DFT results

[TASK] Pb₃S₂Se(010) (space group No. 11), 6.3 Å thick film: calculated smallest direct gap = 1.786 eV